Simulation summary

crystal & functional & result \\
\hline
single nickel adatom supported on monolayer HfSe$_{2}$ in the 1T phase & r²SCAN+rVV10 & d(ad–Se), shortest, most stable site 2.28 Å; adsorption height at the most stable site, measured from the clean surface's topmost atom 0.18 Å; Bader charge at the preferred adsorption site 0.02 e; absolute Hirshfeld spin moment of the adatom at its most stable site 0.00 μ_B \\
isolated Ti atom on a single MoSe$_{2}$ layer & r²SCAN+rVV10 & nearest-neighbor Se distance at the saddle point of the minimum-barrier hop 2.52 Å; transition-state height above the clean surface's topmost atom, for the lowest-barrier hop 1.85 Å; q$_{Bader}$(TS), lowest-barrier hop 0.81 e; magnitude of the adatom's Hirshfeld spin moment at the transition state of the lowest-barrier hop 2.69 μ_B \\